When Rh<sub>2</sub>NiCuAl<sub>4</sub> (space group Amm2) is calculated with r²SCAN, the DOS near E<sub>F</sub> (about ±0.2 eV) is 0.366 states/eV per atom, the G<sub>VRH</sub> is 82.13 GPa, the isotropic Young's modulus in the Voigt–Reuss–Hill (VRH) scheme is 214.3 GPa, the Poisson's ratio (Hill) is 0.304, the longitudinal sound velocity v<sub>l</sub> (polycrystalline) is 6.440 km/s and the transverse sound velocity v<sub>t</sub> of the polycrystalline aggregate is 3.414 km/s.